First-principles data

formula; space group; system; method; surface energy [J/m²]
In3Ga3Sb2As4(010) surface; No. 8; d_slab = 6.4 Å; PET-OMat-S (machine-learned potential); 0.5